Calculated properties

[ωB97M-V/SMD//B3LYP-D4] second saddle point on the aqueous H₂O₂ cleavage path of the Ga-O bond of GaF₂(H₂O)-OGa(OH)₂(H₂O) (cluster model of Ga₂O₃) with the H₂O₂ O-O bond unbroken, 3 further explicit waters, etchant at 1 mol/L, a path on which the metal first binds the new group; at this point: Ga-O breaks: Wiberg bond order (WBO) of the gallium–oxygen bond to the leaving group = 0.09